Computed values

r²SCAN predicts that the Mössbauer signal from 121Sb nuclei in Ba2 P1 Pd6 Sb1 in R-3m has a Sb isomer shift relative to InSb of 2.78 mm/s, a Sb quadrupole interaction eQV_zz of 2.97 mm/s, a V_zz(Sb) of -6.78 ×10²¹ V/m² and a (V_xx − V_yy)/V_zz at the Sb site of 0.00.

r²SCAN gives the Mössbauer signal from 121Sb nuclei in Ge1 Nb2 Sb2 Si1 in P-4m2 a Sb isomer shift relative to InSb of 0.72 mm/s, a Sb quadrupole interaction eQV_zz of -2.89 mm/s, a V_zz(Sb) of 6.60 ×10²¹ V/m² and a (V_xx − V_yy)/V_zz at the Sb site of 0.05.

r²SCAN predicts that the 121Sb Mössbauer spectrum of KBaSbO4 in I4mm has a Sb isomer shift relative to InSb of 7.47 mm/s, a Sb quadrupole interaction eQV_zz of 10.17 mm/s, a V_zz(Sb) of -23.2 ×10²¹ V/m² and a (V_xx − V_yy)/V_zz at the Sb site of 0.00.

r2SCAN+rVV10 predicts that the Mössbauer signal from 121Sb nuclei in Au1 Cs1 Rb1 Sb1 in P2_1/m has a Sb isomer shift relative to InSb of 0.96 mm/s, a Sb quadrupole interaction eQV_zz of 6.05 mm/s, a V_zz(Sb) of -13.8 ×10²¹ V/m² and a (V_xx − V_yy)/V_zz at the Sb site of 0.23.

r²SCAN predicts that the Mössbauer signal from 121Sb nuclei in Ca1 Fe1 O5 Sb1 in C2/c has a Sb isomer shift relative to InSb of 8.29 mm/s, a Sb quadrupole interaction eQV_zz of 1.73 mm/s, a V_zz(Sb) of -3.96 ×10²¹ V/m² and a (V_xx − V_yy)/V_zz at the Sb site of 0.48.

r²SCAN predicts that the 121Sb Mössbauer spectrum of LiMgPtSb in F-43m has a Sb isomer shift relative to InSb of 1.33 mm/s and a Sb quadrupole interaction eQV_zz of 0.00 mm/s.

r²SCAN predicts that the Mössbauer signal from 121Sb nuclei in K2 O6 P1 Sb1 in Pnma has a Sb isomer shift relative to InSb of 7.87 mm/s, a Sb quadrupole interaction eQV_zz of 5.51 mm/s, a V_zz(Sb) of -12.6 ×10²¹ V/m² and a (V_xx − V_yy)/V_zz at the Sb site of 0.83.

r²SCAN gives the 121Sb Mössbauer spectrum of Ba5Sb in P4/mmm a Sb isomer shift relative to InSb of 1.00 mm/s, a Sb quadrupole interaction eQV_zz of -4.15 mm/s, a V_zz(Sb) of 9.46 ×10²¹ V/m² and a (V_xx − V_yy)/V_zz at the Sb site of 0.00.

r2SCAN+rVV10 gives the Mössbauer signal from 121Sb nuclei in Bi1 La7 N2 Sb2 in I4/mmm a Sb isomer shift relative to InSb of 1.41 mm/s, a Sb quadrupole interaction eQV_zz of 2.81 mm/s, a V_zz(Sb) of -6.41 ×10²¹ V/m² and a (V_xx − V_yy)/V_zz at the Sb site of 0.00.

r2SCAN+rVV10 gives the Mössbauer signal from 121Sb nuclei in Ca2 La2 N1 Sb2 in I4/mmm a Sb isomer shift relative to InSb of 1.62 mm/s, a Sb quadrupole interaction eQV_zz of 1.02 mm/s, a V_zz(Sb) of -2.34 ×10²¹ V/m² and a (V_xx − V_yy)/V_zz at the Sb site of 0.00.

r2SCAN+rVV10 predicts that the Mössbauer signal from 121Sb nuclei in Cl4 Rb1 Sb1 in P2_1/c has a Sb isomer shift relative to InSb of -7.03 mm/s, a Sb quadrupole interaction eQV_zz of 9.18 mm/s, a V_zz(Sb) of -20.9 ×10²¹ V/m² and a (V_xx − V_yy)/V_zz at the Sb site of 0.19.

r²SCAN predicts that the Mössbauer signal from 121Sb nuclei in nickel antimony sulfide (NiSbS) in P2_1/c has a Sb isomer shift relative to InSb of -2.18 mm/s, a Sb quadrupole interaction eQV_zz of -12.65 mm/s, a V_zz(Sb) of 28.8 ×10²¹ V/m² and a (V_xx − V_yy)/V_zz at the Sb site of 0.36.

r²SCAN predicts that the Mössbauer signal from 121Sb nuclei in Ca2 O2 Sb1 Se2 in C2/m has a Sb isomer shift relative to InSb of -2.89 mm/s, a Sb quadrupole interaction eQV_zz of 2.88 mm/s, a V_zz(Sb) of -6.56 ×10²¹ V/m² and a (V_xx − V_yy)/V_zz at the Sb site of 0.75.

r²SCAN predicts that the Mössbauer signal from 121Sb nuclei in Au8 Sb1 Zn2 in C2/m has a Sb isomer shift relative to InSb of -3.29 mm/s, a Sb quadrupole interaction eQV_zz of -2.37 mm/s, a V_zz(Sb) of 5.41 ×10²¹ V/m² and a (V_xx − V_yy)/V_zz at the Sb site of 0.51.

r²SCAN gives the Mössbauer signal from 121Sb nuclei in Cu2 Na1 Sb2 Y1 in P-3m1 a Sb isomer shift relative to InSb of 1.88 mm/s, a Sb quadrupole interaction eQV_zz of 2.96 mm/s, a V_zz(Sb) of -6.74 ×10²¹ V/m² and a (V_xx − V_yy)/V_zz at the Sb site of 0.00.

r²SCAN predicts that the Mössbauer signal from 121Sb nuclei in Ho1 Li3 Sb2 in P-3m1 has a Sb isomer shift relative to InSb of 1.76 mm/s, a Sb quadrupole interaction eQV_zz of -0.23 mm/s, a V_zz(Sb) of 0.53 ×10²¹ V/m² and a (V_xx − V_yy)/V_zz at the Sb site of 0.00.